Relaxed structures from a DFT study of the reaction Si-H + HCl → Si-Cl + H2 of one molecule with one Si-H bond in hydrogenated amorphous silicon, with 10% H (modelled as H12Si108)

They can include metastable forms, forms that only their symmetry keeps from distorting, and reference structures, such as a clean host or a free molecule. Many lattices were held, and may come from another functional. Learned potentials proposed many of the starting structures, and made any amorphous part.

A cell of the film with the gas or its products, at a minimum along the reaction's path (1 Cl, 13 H and 108 Si atoms), relaxed in r2SCAN+rVV10:
122
Lattice="13.0923 -0.1068 0.4186 -0.1023 13.1515 -0.1951 0.4196 -0.1973 13.6696" pbc="T T T"
H 2.481 1.59 0.059
Si 6.358 7.15 0.116
H 7.03 0.127 0.323
Si 9.127 2.621 0.439
H 3.441 3.399 0.367
Si 2.016 6.04 0.377
Si 12.252 4.688 0.611
Si 8.808 10.152 0.576
Si 4.492 8.545 0.656
Si 4.918 10.856 0.665
H 4.482 2.329 0.815
Si 9.549 12.28 1.145
Cl 5.435 1.628 1.381
Si 11.314 2.681 1.388
Si 3.526 4.468 1.439
Si 5.857 5.109 1.357
Si 0.1 6.336 1.718
Si 3.063 11.793 1.74
Si 6.816 10.623 1.843
Si 11.791 12.339 1.754
Si 7.829 3.894 1.903
Si 9.279 5.786 2.047
Si 7.795 7.544 2.001
Si 12.913 10.195 1.97
Si 9.639 8.951 2.368
Si 11.849 8.206 2.628
Si 4.282 7.967 2.93
Si 8.063 12.194 2.911
Si 3.205 0.647 3.209
Si 6.081 6.542 3.191
Si 1.434 10.806 3.155
Si 2.75 3.049 3.336
Si 11.641 2.569 3.725
Si 5.814 9.537 3.726
Si 0.731 6.013 3.987
Si 1.134 12.972 4.031
Si 12.081 0.242 4.077
Si 7.752 2.961 4.09
Si 9.232 10.549 4.092
Si 0.551 3.648 4.234
Si 9.989 6.009 4.363
Si 7.319 0.682 4.505
Si 2.711 7.358 4.566
Si 4.994 0.157 4.832
Si 11.94 7.304 4.812
Si 9.878 3.727 4.881
Si 1.565 9.351 5.007
Si 7.677 9.192 5.182
Si 4.884 11.042 5.289
Si 10.589 12.062 5.277
Si 3.785 3.331 5.437
Si 6.323 6.122 5.471
Si 6.152 3.832 5.556
Si 8.469 7.112 5.884
Si 1.945 12.804 6.194
Si 8.738 0.06 6.302
Si 4.27 6.859 6.419
Si 2.848 10.672 6.394
Si 12.63 8.769 6.537
Si 3.849 1.223 6.555
Si 6.386 10.177 6.851
Si 12.885 3.364 6.952
Si 10.521 3.546 7.11
Si 3.1 4.896 7.074
Si 11.596 10.888 7.055
Si 8.939 1.923 7.703
Si 6.917 3.238 7.695
Si 7.874 11.689 7.713
Si 0.849 5.236 7.785
Si 13.183 12.456 7.928
Si 5.413 8.338 7.996
Si 9.185 7.905 8.122
Si 9.632 10.262 8.263
Si 13.051 1.582 8.443
Si 5.134 1.915 8.407
Si 12.981 7.268 8.407
Si 2.439 10.171 8.697
H 4.503 6.219 8.831
Si 3.591 3.554 8.947
H 7.461 12.525 8.87
Si 10.251 4.71 9.16
Si 7.21 7.253 9.252
H 5.275 12.032 9.347
H 5.456 0.949 9.488
Si 1.62 2.45 9.491
Si 6.774 4.926 9.492
Si 10.881 6.916 9.481
Si 1.044 11.868 9.498
Si 1.318 8.272 9.624
Si 4.277 9.27 9.76
Si 9.193 1.586 9.978
Si 4.473 5.412 10.11
Si 11.534 1.581 10.206
Si 0.72 4.511 10.161
H 7.071 10.808 10.445
Si 5.597 11.027 10.397
H 3.658 0.327 10.491
Si 10.009 10.746 10.512
Si 8.546 3.859 10.562
Si 2.201 0.572 10.704
Si 11.595 3.769 10.843
Si 3.294 7.428 10.83
Si 12.278 11.036 11.114
Si 9.444 -0.236 11.453
Si 7.304 7.903 11.609
H 6.25 8.958 11.769
Si 11.089 7.539 11.909
Si 13.033 8.949 11.859
Si 11.75 0.049 12.018
Si 9.317 9.066 12.062
Si 1.444 4.485 12.417
Si 4.795 11.796 12.407
H 2.12 3.154 12.489
Si 9.878 4.048 12.456
H 5.204 0.095 12.751
Si 1.904 0.561 12.991
Si 3.025 7.861 13.111
Si 1.381 9.548 13.24
Si 2.586 11.573 13.201
Si 8.837 0.259 13.587
Si 10.844 5.801 13.607
Si 12.787 0.654 14.032

A cell of the film with the gas or its products, at a minimum along the reaction's path (1 Cl, 13 H and 108 Si atoms), relaxed in r2SCAN+rVV10:
122
Lattice="13.0923 -0.1068 0.4186 -0.1023 13.1515 -0.1951 0.4196 -0.1973 13.6696" pbc="T T T"
Si 6.356 7.136 0.182
H 2.286 1.502 0.267
Si 12.279 0.835 0.413
Si 2.03 5.954 0.414
H 6.864 0.484 0.505
Si 9.135 2.662 0.486
Si 8.784 10.162 0.633
Si 12.191 4.742 0.67
Si 4.456 8.484 0.709
Si 4.889 10.78 0.718
Si 9.449 12.317 1.194
Si 11.31 2.704 1.439
Si 3.646 4.404 1.38
Si 5.901 5.141 1.493
Si 0.129 6.327 1.778
Si 3.044 11.75 1.766
Si 11.703 12.34 1.807
Si 6.784 10.594 1.907
Si 7.83 3.884 1.974
Si 12.873 10.204 2.016
Si 9.238 5.818 2.118
Si 7.769 7.588 2.074
Si 9.648 8.962 2.418
Si 11.858 8.199 2.686
Si 4.259 7.955 2.994
Si 8.014 12.177 2.984
Si 3.27 0.632 3.19
Si 1.409 10.798 3.193
Si 2.784 3.019 3.286
Si 6.09 6.581 3.301
Si 11.638 2.576 3.772
Si 5.791 9.525 3.795
Si 1.162 12.987 4.024
Si 12.081 0.249 4.116
Si 0.735 6.002 4.052
Si 9.226 10.552 4.149
Si 7.754 2.96 4.154
Si 0.571 3.631 4.262
Si 9.976 6.013 4.427
Si 7.312 0.686 4.569
Si 2.699 7.365 4.637
Si 4.994 0.159 4.864
Si 9.879 3.729 4.938
Si 11.936 7.293 4.87
Si 1.548 9.361 5.064
Si 7.67 9.198 5.246
Si 4.869 11.048 5.346
Si 10.589 12.071 5.33
Si 3.779 3.362 5.417
Si 6.148 3.848 5.6
Si 6.324 6.14 5.566
Si 8.47 7.125 5.96
Si 1.927 12.828 6.207
Si 8.734 0.068 6.36
Si 2.829 10.696 6.446
Si 3.82 1.256 6.542
Si 4.258 6.876 6.491
Si 12.613 8.771 6.591
Si 6.374 10.192 6.908
Si 12.89 3.355 6.997
Si 3.087 4.898 7.096
Si 11.582 10.892 7.115
Si 10.523 3.543 7.163
Si 6.902 3.24 7.74
Si 8.925 1.932 7.76
Si 0.841 5.242 7.828
Si 7.862 11.702 7.77
Si 13.178 12.468 7.965
Si 5.398 8.364 8.069
Si 9.174 7.921 8.192
Si 9.616 10.279 8.333
Si 5.104 1.911 8.4
Si 13.03 1.582 8.514
Si 12.968 7.273 8.459
Si 2.417 10.192 8.755
H 4.487 6.222 8.86
H 7.443 12.537 8.925
Si 3.576 3.549 8.972
Si 10.253 4.717 9.208
Si 7.194 7.258 9.311
H 5.38 0.883 9.43
H 5.263 12.068 9.433
Si 1.615 2.445 9.544
Si 6.756 4.929 9.539
Si 10.87 6.924 9.537
Si 1.03 11.9 9.551
Si 1.301 8.285 9.672
Si 4.256 9.302 9.832
Si 9.176 1.598 10.038
Si 4.453 5.412 10.136
Si 0.718 4.506 10.203
Si 11.505 1.573 10.275
H 7.045 10.832 10.538
Si 5.573 11.067 10.488
H 3.656 0.354 10.622
Si 8.541 3.878 10.602
Si 9.964 10.785 10.585
Si 2.191 0.59 10.797
Si 11.589 3.769 10.894
Si 3.276 7.431 10.872
Si 12.251 11.062 11.164
H 6.58 1.705 11.299
Si 9.333 -0.208 11.555
Si 7.287 7.9 11.671
H 6.217 8.938 11.834
Si 13.004 8.965 11.901
H 6.302 1.532 11.97
Si 11.063 7.56 11.958
Si 11.646 0.042 12.097
Si 9.291 9.084 12.117
Si 9.869 4.082 12.499
Si 1.362 4.45 12.483
Si 4.753 11.787 12.513
H 1.855 3.046 12.6
H 5.136 0.066 13.023
Si 1.803 0.507 13.072
Si 2.985 7.803 13.161
Si 2.532 11.532 13.246
Si 1.345 9.507 13.297
Cl 4.516 2.958 13.399
Si 8.701 0.352 13.692
Si 10.79 5.843 13.671

A cell of the film after the reaction, with the volatile product taken out (1 Cl, 11 H and 108 Si atoms), relaxed in r2SCAN+rVV10:
120
Lattice="13.0923 -0.1068 0.4186 -0.1023 13.1515 -0.1951 0.4196 -0.1973 13.6696" pbc="T T T"
Si 6.362 7.137 0.18
H 2.278 1.517 0.258
Si 12.278 0.831 0.41
Si 2.046 5.946 0.403
H 6.864 0.495 0.518
Si 9.142 2.662 0.489
Si 8.788 10.163 0.636
Si 12.204 4.734 0.667
Si 4.466 8.494 0.702
Si 4.9 10.795 0.709
Si 9.451 12.317 1.199
Si 11.316 2.702 1.44
Si 3.663 4.383 1.362
Si 5.909 5.139 1.488
Si 0.144 6.321 1.771
Si 3.054 11.753 1.766
Si 11.707 12.338 1.808
Si 6.788 10.594 1.909
Si 7.836 3.883 1.977
Si 12.881 10.205 2.012
Si 9.246 5.814 2.121
Si 7.777 7.585 2.073
Si 9.656 8.96 2.417
Si 11.869 8.196 2.678
Si 4.263 7.958 2.987
Si 8.017 12.174 2.989
Si 3.276 0.63 3.198
Si 1.416 10.8 3.192
Si 2.789 3.013 3.288
Si 6.091 6.581 3.295
Si 11.64 2.574 3.774
Si 5.791 9.527 3.796
Si 0.741 6 4.048
Si 1.166 12.986 4.029
Si 12.085 0.247 4.117
Si 7.755 2.958 4.156
Si 9.23 10.548 4.151
Si 0.574 3.628 4.262
Si 9.98 6.01 4.43
Si 7.314 0.684 4.572
Si 2.702 7.365 4.63
Si 4.997 0.157 4.874
Si 9.879 3.725 4.941
Si 11.941 7.291 4.863
Si 1.549 9.36 5.062
Si 7.671 9.194 5.245
Si 4.868 11.046 5.348
Si 10.591 12.07 5.331
Si 3.781 3.352 5.425
Si 6.148 3.846 5.602
Si 6.324 6.137 5.561
Si 8.47 7.121 5.96
Si 1.928 12.828 6.214
Si 8.736 0.068 6.363
Si 2.826 10.695 6.447
Si 4.258 6.874 6.485
Si 3.829 1.248 6.563
Si 12.613 8.767 6.588
Si 6.375 10.188 6.906
Si 12.883 3.354 6.998
Si 3.082 4.897 7.092
Si 11.582 10.887 7.114
Si 10.515 3.542 7.17
Si 6.898 3.245 7.744
Si 8.918 1.931 7.768
Si 0.836 5.239 7.825
Si 7.863 11.698 7.768
Si 13.173 12.467 7.964
Si 5.394 8.362 8.065
Si 9.171 7.918 8.193
Si 9.616 10.275 8.334
Si 5.108 1.919 8.428
Si 13.01 1.579 8.516
Si 12.962 7.268 8.458
Si 2.408 10.191 8.755
H 4.478 6.223 8.853
H 7.441 12.533 8.922
Si 3.564 3.551 8.97
Si 10.236 4.713 9.216
Si 7.189 7.261 9.311
H 5.256 12.055 9.415
H 5.404 0.932 9.496
Si 1.601 2.442 9.539
Si 6.747 4.935 9.541
Si 10.864 6.919 9.54
Si 1.02 11.898 9.552
Si 1.293 8.284 9.671
Si 4.248 9.297 9.826
Si 9.141 1.594 10.051
Si 4.443 5.415 10.13
Si 0.707 4.504 10.2
Si 11.479 1.571 10.277
H 7.041 10.818 10.513
Si 5.57 11.058 10.473
H 3.643 0.348 10.607
Si 8.519 3.875 10.618
Si 9.957 10.782 10.586
Si 2.181 0.589 10.792
Si 11.579 3.767 10.896
Si 3.27 7.43 10.869
Si 12.242 11.062 11.166
Si 9.318 -0.215 11.563
Si 7.287 7.902 11.671
H 6.219 8.942 11.836
Si 13.005 8.967 11.903
Si 11.066 7.558 11.962
Si 11.635 0.04 12.099
Si 9.292 9.081 12.12
Si 9.865 4.084 12.504
Si 1.371 4.448 12.473
Si 4.773 11.806 12.497
H 1.884 3.05 12.588
H 5.184 0.09 12.958
Si 1.802 0.51 13.069
Si 2.993 7.804 13.159
Si 2.549 11.543 13.243
Si 1.358 9.515 13.292
Cl 4.563 2.915 13.399
Si 8.699 0.354 13.702
Si 10.8 5.84 13.674

A cell of the film with the gas or its products, at a minimum along the reaction's path (1 Cl, 13 H and 108 Si atoms), relaxed in r2SCAN+rVV10:
122
Lattice="13.0923 -0.1068 0.4186 -0.1023 13.1515 -0.1951 0.4196 -0.1973 13.6696" pbc="T T T"
H 2.474 1.572 0.055
Si 9.155 2.657 0.416
H 3.409 3.332 0.373
Si 2.036 6.014 0.361
H 6.891 0.464 0.455
Si 12.26 4.708 0.594
Si 4.483 8.499 0.642
Si 8.804 10.167 0.561
Si 4.917 10.793 0.655
Si 9.488 12.318 1.122
Si 5.86 5.073 1.349
Si 11.331 2.7 1.375
Si 3.542 4.415 1.413
Si 0.122 6.341 1.707
Si 3.073 11.772 1.709
Si 11.747 12.356 1.73
Si 6.812 10.604 1.839
Si 7.832 3.877 1.893
Si 9.27 5.792 2.034
Si 7.782 7.546 1.979
Si 12.891 10.21 1.95
Si 9.64 8.951 2.343
Si 11.855 8.206 2.612
Si 4.284 7.948 2.921
Si 8.047 12.183 2.912
Si 3.286 0.658 3.146
Si 1.432 10.808 3.124
Si 6.08 6.521 3.177
Si 2.782 3.05 3.312
Si 11.651 2.577 3.711
Si 5.814 9.522 3.718
Si 0.741 6.014 3.978
Si 1.183 12.992 3.97
Si 12.103 0.251 4.051
Si 7.762 2.959 4.081
Si 9.24 10.547 4.076
Si 0.565 3.646 4.22
Si 9.988 6.012 4.351
Si 7.332 0.685 4.5
Si 2.712 7.366 4.561
Si 5.014 0.164 4.811
Si 11.943 7.303 4.796
Si 9.887 3.729 4.868
Si 1.564 9.363 4.989
Si 7.684 9.195 5.172
Si 4.885 11.046 5.266
Si 10.606 12.067 5.255
Si 3.798 3.347 5.414
Si 6.163 3.842 5.541
Si 6.329 6.132 5.463
Si 8.475 7.118 5.878
Si 1.951 12.827 6.152
Si 8.756 0.073 6.291
Si 4.274 6.873 6.411
Si 2.846 10.692 6.375
Si 3.857 1.238 6.521
Si 12.63 8.775 6.519
Si 6.39 10.195 6.831
Si 12.892 3.37 6.941
Si 11.6 10.896 7.042
Si 10.527 3.551 7.096
Si 3.106 4.905 7.059
Si 8.94 1.934 7.7
Si 6.92 3.247 7.68
Si 7.879 11.704 7.696
Si 0.855 5.247 7.769
Si 13.188 12.475 7.89
Si 5.411 8.367 7.987
Si 9.192 7.925 8.112
Si 9.634 10.282 8.26
Si 13.035 1.589 8.447
Si 5.133 1.92 8.379
Si 12.987 7.281 8.39
Si 2.432 10.194 8.683
H 4.486 6.244 8.808
Si 3.596 3.561 8.933
H 7.462 12.54 8.851
Si 10.269 4.728 9.135
Si 7.211 7.274 9.229
H 5.443 0.922 9.429
H 5.286 12.073 9.362
Si 1.621 2.458 9.477
Si 6.778 4.952 9.461
Si 10.889 6.933 9.466
Si 1.03 11.892 9.473
Si 1.319 8.29 9.607
Si 4.274 9.307 9.754
Si 9.169 1.607 9.984
Si 0.72 4.52 10.145
Si 4.48 5.429 10.082
Si 11.509 1.577 10.21
Si 5.599 11.064 10.408
H 3.662 0.335 10.487
Si 8.556 3.903 10.532
H 7.07 10.825 10.451
Si 9.974 10.785 10.516
Si 2.203 0.58 10.692
Si 11.595 3.775 10.825
Si 3.297 7.447 10.812
Si 12.257 11.068 11.098
Si 9.365 -0.201 11.499
Si 7.299 7.9 11.593
H 6.236 8.945 11.761
Si 13.024 8.975 11.834
Si 11.088 7.56 11.893
Si 11.69 0.056 12.041
Si 9.306 9.078 12.049
Cl 5.893 2.554 12.113
Si 9.879 4.083 12.432
Si 1.447 4.479 12.398
Si 4.795 11.785 12.44
H 2.097 3.134 12.473
H 5.205 0.06 12.929
Si 1.896 0.552 12.978
H 4.972 2.731 13.02
Si 3.009 7.849 13.097
Si 1.367 9.545 13.227
Si 2.575 11.564 13.184
Si 8.722 0.348 13.633
Si 10.85 5.822 13.597
Si 6.775 6.918 13.763
Si 12.78 0.663 14.019

A cell of the film with the gas or its products, at a minimum along the reaction's path (1 Cl, 13 H and 108 Si atoms), relaxed in r2SCAN+rVV10:
122
Lattice="13.0923 -0.1068 0.4186 -0.1023 13.1515 -0.1951 0.4196 -0.1973 13.6696" pbc="T T T"
Si 6.347 7.119 0.099
H 2.328 1.532 0.155
Si 9.125 2.649 0.423
Si 2.042 6.054 0.415
H 6.871 0.467 0.456
H 3.497 3.233 0.624
Si 12.343 4.583 0.575
Si 4.501 8.545 0.629
Si 8.774 10.158 0.571
Si 4.909 10.849 0.647
Si 9.456 12.306 1.141
Si 11.298 2.651 1.381
Si 5.837 5.09 1.379
Si 3.532 4.416 1.511
Si 0.092 6.289 1.697
Si 3.052 11.791 1.713
Si 11.713 12.312 1.753
Si 7.808 3.878 1.901
Si 12.885 10.181 1.949
Si 6.788 10.618 1.85
Si 9.3 5.756 2.031
Si 7.813 7.518 1.965
Si 9.634 8.951 2.346
Si 11.841 8.174 2.596
Si 4.28 7.962 2.897
Si 8.023 12.184 2.933
Si 1.416 10.81 3.123
Si 3.254 0.673 3.163
Si 6.093 6.551 3.181
Si 2.743 3.054 3.373
Si 11.619 2.562 3.717
Si 5.79 9.532 3.723
Si 0.723 6.002 3.974
Si 1.156 12.991 3.978
Si 12.077 0.238 4.059
Si 7.729 2.957 4.089
Si 9.221 10.543 4.085
Si 0.526 3.637 4.236
Si 9.97 6.003 4.361
Si 7.301 0.685 4.515
Si 2.696 7.373 4.524
Si 4.981 0.168 4.831
Si 11.928 7.291 4.791
Si 9.853 3.72 4.876
Si 1.543 9.36 4.98
Si 7.663 9.193 5.177
Si 4.859 11.048 5.277
Si 10.577 12.068 5.266
Si 3.769 3.323 5.451
Si 6.303 6.132 5.464
Si 6.13 3.84 5.552
Si 8.451 7.114 5.881
Si 1.917 12.818 6.162
Si 8.729 0.073 6.302
Si 4.241 6.898 6.379
Si 2.816 10.686 6.376
Si 12.605 8.775 6.509
Si 3.829 1.22 6.563
Si 6.368 10.194 6.834
Si 12.834 3.37 6.941
Si 3.044 4.944 7
Si 11.57 10.892 7.045
Si 10.477 3.552 7.109
Si 8.9 1.929 7.721
Si 6.882 3.247 7.695
Si 0.806 5.255 7.729
Si 7.857 11.699 7.702
Si 13.151 12.475 7.895
Si 5.384 8.368 7.985
Si 9.167 7.914 8.117
Si 9.608 10.27 8.264
Si 12.979 1.59 8.445
Si 5.079 1.958 8.42
Si 12.954 7.285 8.385
H 4.53 6.308 8.723
Si 2.399 10.194 8.682
Si 3.522 3.621 8.871
H 7.439 12.535 8.857
Si 10.231 4.721 9.155
Si 7.185 7.271 9.234
H 5.25 12.092 9.346
Si 1.565 2.472 9.461
Si 6.738 4.949 9.475
Si 10.864 6.927 9.476
Si 0.996 11.89 9.473
H 5.378 1.044 9.55
Si 1.297 8.287 9.601
Si 4.249 9.318 9.751
Si 9.135 1.598 10.003
Si 4.435 5.481 9.98
Si 0.681 4.558 10.125
Si 11.474 1.579 10.226
H 7.031 10.849 10.45
Si 5.56 11.089 10.4
H 3.592 0.373 10.512
Si 8.515 3.892 10.549
Si 9.947 10.756 10.522
Si 2.127 0.593 10.701
Si 11.57 3.776 10.841
Si 3.277 7.452 10.805
Si 12.229 11.049 11.091
Si 9.321 -0.232 11.499
Si 7.282 7.895 11.594
H 6.234 8.954 11.761
Si 13.012 8.966 11.835
Si 11.089 7.538 11.908
Si 11.638 0.027 12.034
Cl 3.236 3.3 12.028
Si 9.296 9.05 12.066
Si 1.566 4.594 12.326
H 6.022 2.773 12.395
Si 9.851 4.077 12.444
Si 4.767 11.842 12.427
H 6.623 2.345 12.514
H 5.155 0.136 12.873
Si 1.816 0.523 12.992
Si 3.028 7.859 13.1
Si 1.365 9.534 13.221
Si 2.553 11.564 13.187
Si 8.705 0.333 13.637
Si 10.92 5.765 13.598
Si 12.707 0.6 14.025

A cell of the film after the reaction, with the volatile product taken out (1 Cl, 11 H and 108 Si atoms), relaxed in r2SCAN+rVV10:
120
Lattice="13.0923 -0.1068 0.4186 -0.1023 13.1515 -0.1951 0.4196 -0.1973 13.6696" pbc="T T T"
H 2.333 1.537 0.149
H 6.871 0.48 0.45
Si 9.134 2.65 0.424
Si 2.044 6.059 0.415
H 3.479 3.234 0.629
Si 12.354 4.58 0.571
Si 4.502 8.55 0.625
Si 8.777 10.16 0.568
Si 4.912 10.855 0.645
Si 9.456 12.309 1.137
Si 11.306 2.652 1.383
Si 5.837 5.086 1.368
Si 3.529 4.418 1.513
Si 0.094 6.288 1.696
Si 3.053 11.793 1.711
Si 6.791 10.618 1.847
Si 11.712 12.313 1.751
Si 7.813 3.879 1.899
Si 12.886 10.183 1.945
Si 9.302 5.758 2.029
Si 7.814 7.519 1.961
Si 9.636 8.952 2.343
Si 11.844 8.174 2.593
Si 4.28 7.961 2.892
Si 8.026 12.184 2.931
Si 1.416 10.811 3.12
Si 3.253 0.674 3.16
Si 6.093 6.548 3.173
Si 2.741 3.056 3.375
Si 11.622 2.563 3.719
Si 5.793 9.531 3.718
Si 0.723 6.002 3.974
Si 1.157 12.991 3.976
Si 12.078 0.238 4.058
Si 7.731 2.957 4.087
Si 9.224 10.543 4.083
Si 0.527 3.638 4.239
Si 9.972 6.003 4.359
Si 7.302 0.685 4.512
Si 2.697 7.374 4.52
Si 4.982 0.168 4.827
Si 11.929 7.293 4.789
Si 9.855 3.721 4.876
Si 1.543 9.361 4.977
Si 7.664 9.193 5.174
Si 4.859 11.047 5.273
Si 10.578 12.068 5.266
Si 3.771 3.323 5.449
Si 6.304 6.132 5.458
Si 6.131 3.84 5.55
Si 8.451 7.114 5.878
Si 1.917 12.818 6.16
Si 8.729 0.073 6.3
Si 4.242 6.898 6.374
Si 2.817 10.685 6.373
Si 12.605 8.775 6.508
Si 3.829 1.22 6.559
Si 6.369 10.193 6.831
Si 12.834 3.372 6.944
Si 3.045 4.945 6.997
Si 11.572 10.892 7.045
Si 10.475 3.554 7.111
Si 8.9 1.928 7.72
Si 6.883 3.246 7.694
Si 0.809 5.256 7.732
Si 7.857 11.698 7.699
Si 13.152 12.476 7.894
Si 5.384 8.366 7.982
Si 9.167 7.914 8.115
Si 9.608 10.27 8.262
Si 12.982 1.591 8.446
Si 5.079 1.956 8.414
Si 12.953 7.284 8.384
H 4.525 6.312 8.719
Si 2.4 10.194 8.68
Si 3.524 3.621 8.868
H 7.439 12.535 8.854
Si 10.229 4.718 9.162
Si 7.185 7.27 9.231
H 5.251 12.089 9.342
H 5.376 1.039 9.543
Si 1.571 2.473 9.461
Si 6.738 4.948 9.475
Si 10.863 6.925 9.476
Si 0.997 11.89 9.471
Si 1.297 8.287 9.599
Si 4.25 9.315 9.749
Si 9.138 1.596 10.002
Si 4.434 5.482 9.974
Si 0.688 4.558 10.128
Si 11.477 1.58 10.227
H 7.033 10.847 10.445
Si 5.561 11.085 10.396
H 3.593 0.369 10.507
Si 9.948 10.755 10.521
Si 8.51 3.885 10.56
Si 2.129 0.593 10.699
Si 11.576 3.776 10.842
Si 3.276 7.45 10.802
Si 12.23 11.049 11.09
Si 9.325 -0.232 11.498
Si 7.283 7.895 11.592
H 6.236 8.956 11.758
Si 13.014 8.967 11.833
Si 11.092 7.537 11.909
Si 11.643 0.028 12.034
Cl 3.269 3.306 12.023
Si 9.298 9.048 12.064
Si 1.584 4.586 12.325
Si 9.859 4.078 12.446
Si 4.772 11.846 12.422
H 5.163 0.142 12.857
Si 1.82 0.526 12.99
Si 3.029 7.862 13.097
Si 1.367 9.537 13.218
Si 2.557 11.566 13.183
Si 8.706 0.34 13.633
Si 10.93 5.766 13.599
Si 6.766 6.925 13.766
Si 12.712 0.601 14.025

A cell of the film with the gas or its products, at a minimum along the reaction's path (1 Cl, 13 H and 108 Si atoms), relaxed in r2SCAN+rVV10:
122
Lattice="12.8895 0.1706 -0.2173 0.1676 13.565 -0.2378 -0.2162 -0.2357 13.3633" pbc="T T T"
Si 3.98 8.953 0.141
Si 11.487 10.642 0.22
Si 4.761 13.223 0.205
Si 6.17 6.152 0.396
Si 8.43 5.316 0.597
H 11.012 7.2 0.645
Si 9.53 7.377 0.685
Si 0.863 11.059 0.705
H 11.286 13.467 1.033
Si 3.143 3.343 1.24
Si 7.179 9.923 1.22
Si 8.542 13.319 1.229
H 1.828 4.059 1.262
Cl 11.452 4.487 1.295
Si 6.535 12.134 1.345
Si 5.66 8.17 1.535
Si 12.035 0.964 1.825
Si 7.105 1.814 1.75
Si 4.768 4.936 1.827
Si 2.719 9.984 1.854
Si 3.157 13.356 1.932
Si 0.94 12.807 2.213
Si 9.044 9.055 2.312
Si 8.142 3.79 2.355
H 12.187 4.62 2.383
Si 10.86 10.535 2.543
Si 3.363 1.837 3.038
H 10.995 6.705 3
Si 9.671 12.596 3.172
Si 3.524 6.151 3.334
Si 3.873 11.615 3.294
Si 2.483 8.19 3.426
Si 5.591 1.411 3.628
H 0.103 4.649 3.598
Si 6.392 4.73 3.555
Si 5.999 12.56 3.56
Si 10.722 1.065 3.729
Si 4.886 8.138 3.788
Si 9.354 2.883 4.124
Si 10.513 6.779 4.411
Si 8.604 8.155 4.424
Si 12.394 10.363 4.422
Si 0.666 12.256 4.507
Si 6.643 6.861 4.652
Si 7.976 12.017 4.737
Si 0.481 4.67 5.052
Si 2.791 4.711 5.117
Si 5.921 3.175 5.238
Si 2.728 2.302 5.253
Si 1.081 8.408 5.296
Si 2.837 12 5.324
Si 10.094 4.7 5.353
Si 12.14 0.687 5.471
Si 12.483 6.862 5.641
Si 7.927 2.18 5.848
Si 8.605 10.045 5.876
Si 0.504 2.524 6.013
H 11.248 4.212 6.171
Si 10.921 10.684 6.226
Si 7.573 0.042 6.671
Si 3.365 0.468 6.708
Si 6.775 6.293 6.908
Si 11.357 12.935 6.903
Si 3.325 10.399 6.954
Si 2.767 8.096 7.073
Si 5.334 4.477 7.203
Si 8.848 5.259 7.2
Si 3.299 5.648 7.19
Si 5.454 -0.05 7.713
Si 8.375 3.125 7.897
Si 12.085 7.308 7.926
Si 12.105 9.644 7.946
Si 7.365 10.072 7.936
Si 5.269 11.25 8.081
Si 9.414 13.338 8.082
Si 1.283 10.678 8.223
Si 0.817 2.883 8.327
Si 6.665 7.916 8.619
Si 0.344 12.764 8.568
Si 1.917 0.83 8.671
Si 10.165 6.237 8.819
Si 6.324 3.323 8.991
Si 2.124 4.709 9.087
Si 9.764 1.881 9.236
Si 8.941 11.314 9.301
Si 2.572 7.976 9.471
Si 11.867 2.948 9.615
Si 5.515 1.194 9.711
Si 0.793 6.513 9.748
Si 11.092 10.431 9.912
Si 8.262 6.919 9.98
Si 4.854 7.609 10.118
Si 4.331 11.002 10.24
Si 2.191 10.099 10.255
Si 12.303 12.432 10.439
Si 7.206 4.853 10.538
Si 3.286 0.985 10.631
H 12.556 2.11 10.648
Si 10.908 4.913 10.65
Si 3.33 4.557 11.236
Si 8.995 1.768 11.414
Si 12.289 6.736 11.446
Si 8.07 11.853 11.396
Si 6.968 0.513 11.469
Si 5.307 5.762 11.48
Si 5.085 9.358 11.632
Si 3.397 12.581 11.596
Si 11.029 8.858 11.715
Si 8.96 4.087 11.902
Si 8.822 8.103 11.933
Si 1.297 11.52 11.915
Si 10.812 0.357 11.958
H 2.365 5.322 12.097
Si 7.266 9.81 12.282
Si 3.614 2.532 12.394
H 12.575 2.98 12.816
H 0.131 6.272 12.931
Si 9.84 12.306 12.913
H 2.828 7.64 13.04
H 0.896 0.747 13.053
Si 12.45 1.542 13.115
Si 5.573 1.38 13.183
